Simulation summary

r2SCAN meta-GGA predicts that Zr2Au6Al (C2/m) has a Drude plasma frequency of 3.58 eV, a r.m.s. Fermi speed of 5.83 ×10⁵ m/s, a ρλ of 23.6 ×10⁻¹⁶ Ω m², an ωp,min of 3.10 eV, a largest intraband plasma frequency of 4.11 eV and an electrical resistivity times electron mean free path (ρ·λ) for transport along the best axis of 17.5 ×10⁻¹⁶ Ω m².

r2SCAN meta-GGA gives orthorhombic Mg3CuAu2 (Cmmm) (remark: metallic, and in good metals electrons carry most of the heat) a Pugh ratio (K/G) of 2.48, a longitudinal wave velocity of 3.90 km s⁻¹, a transverse elastic wave velocity vt of 2.00 km s⁻¹, a mean acoustic wave velocity of 2.24 km s⁻¹, a ΘD of 260 K and a minimum lattice thermal conductivity κ_min of 0.67 W/m·K.

r2SCAN meta-GGA gives tetragonal La2AgGa4Al3 (P-4m2) a K0 of 78 GPa.

r²SCAN+rVV10 predicts that Tl2CaCeS4 (P2/m) has a formation energy per atom of -1.5 eV atom⁻¹.

r2SCAN meta-GGA gives monoclinic Ca2ZnGe (P21/m) a Re εr at 633 nm wavelength of -1.8 and an imaginary permittivity ε″ at 633 nm of 21.

r2SCAN meta-GGA gives triclinic Rh7PtGa4 (P-1) a mean Bader effective charge QB of Rh of -0.30 e, a mean Bader effective charge QB of Pt of -0.51 e and a mean Bader effective charge QB of Ga of 0.65 e.

HSE06 hybrid DFT gives tetragonal SrCu2Se2 (I4/mmm) a calculated lowest direct bandgap of 1.83 eV and a calculated SOC-corrected band gap of 1.82 eV.

r²SCAN+rVV10 predicts that hexagonal Y5Te3 (P63/mcm) (remark: metallic, and in good metals electrons carry most of the heat) has a Pugh ratio (K/G) of 2.23, a longitudinal wave velocity of 4.16 km s⁻¹, a transverse elastic wave velocity vt of 2.21 km s⁻¹, a mean acoustic wave velocity of 2.47 km s⁻¹, a ΘD of 245 K and a minimum lattice thermal conductivity κ_min of 0.53 W/m·K.

r2SCAN meta-GGA gives orthorhombic Ca3InP3 (Pnma) a K0 of 52 GPa.

r2SCAN meta-GGA gives rhombohedral RbRhSe2 (R-3m) an energy separation ΔE to the next valence band of 0.28 eV.

r²SCAN+rVV10 shifted to the HSE06 gap predicts that tetragonal Rb2KHTe (P4/mmm) has an ordinary-ray index of refraction at a wavelength of 589 nm of 2.05 and a c-axis refractive index at 589 nm of 2.02.

r²SCAN+U gives triclinic Rb4BiPu3O12 (P-1) an absolute difference between majority- and minority-spin VBM energies of 0.04 eV and a spin splitting between the conduction band edges of 0.14 eV.

r2SCAN meta-GGA predicts that orthorhombic Pd2Bi2Te (Cmc21) has an imaginary part of the interband dielectric function at 0.5 eV of 91, an imaginary part of the interband dielectric function at 0.75 eV of 75, an imaginary part of the interband dielectric function at 1 eV of 64, an imaginary part of the interband dielectric function at 1.25 eV of 45, an imaginary part of the interband dielectric function at 1.5 eV of 32 and an imaginary part of the interband dielectric function at 2 eV of 25.

r2SCAN meta-GGA predicts that tetragonal Sc2TiZnO (P4/mmm) has a volume per atom of 16 A^3/atom.

r2SCAN meta-GGA predicts that CaNi2Sn (Pmma) has an absorption cross section per unit volume of a small sphere in water from 400 to 700 nm of 23 μm²/μm³ and an absorption cross section per unit volume of a small sphere in water from 700 to 1350 nm of 5.7 μm²/μm³.

r2SCAN meta-GGA gives Zr5NbN6 (C2/m) a Drude plasma frequency of 6.24 eV, a r.m.s. Fermi speed of 7.34 ×10⁵ m/s, a ρλ of 9.99 ×10⁻¹⁶ Ω m², an ωp,min of 6.03 eV, a largest intraband plasma frequency of 6.60 eV and an electrical resistivity times electron mean free path (ρ·λ) for transport along the best axis of 9.15 ×10⁻¹⁶ Ω m².

r2SCAN meta-GGA predicts that cubic Ba2ScVO6 (Fm-3m) has an energy separation ΔE to the next valence band of 0.00 eV.

r²SCAN+rVV10 gives orthorhombic Ba2HgS5 (Pnma) a Pugh ratio (K/G) of 2.00, a longitudinal wave velocity of 3.58 km s⁻¹, a transverse elastic wave velocity vt of 1.96 km s⁻¹, a mean acoustic wave velocity of 2.18 km s⁻¹, a ΘD of 216 K and a minimum lattice thermal conductivity κ_min of 0.46 W/m·K.

r²SCAN+rVV10 shifted to the HSE06 gap predicts that tetragonal KPdPS4 (I4/mcm) has a calculated energy difference ΔE (absorption onset minus band gap) of 0.71 eV, a direct absorption edge (α = 10 μm⁻¹) of 3.35 eV, a direct absorption coefficient at 589 nm of 0.00 per μm and an ideal solar cell efficiency η (thickness L = 0.5 μm, direct absorption) of 2.6 %.

r2SCAN meta-GGA gives tetragonal Mg3CrAu12 (P4/mmm) a Cr atomic magnetic moment μ(Cr) of 3.92 μ_B.

r²SCAN+rVV10 gives monoclinic Ba5VN5 (C2/m) an electronic DOS at the Fermi energy of 0.098 per eV per atom.

r²SCAN+rVV10 gives triclinic C28H26Cl6N4Pt (P-1) a hole effective mass along a direction 5° from [011] of 6.0 mₑ, a hole effective mass at 5° from the a* axis of 10 mₑ and a hole effective mass along a direction 7° from [01−1] of 26 mₑ.

r2SCAN meta-GGA gives orthorhombic RbLiNp2S4 (Cmcm) a distance between the nearest lithium and sulfur atoms of 2.39 Å, a distance between the nearest neptunium and sulfur atoms of 2.81 Å and a distance between the nearest rubidium and sulfur atoms of 3.33 Å.

r2SCAN meta-GGA predicts that cubic Cs2RbCrH6 (Fm-3m) has a H 1s electron count per atom (filled states) of 1.4 and an occupied H 1s band centre relative to the VBM of -1.51 eV.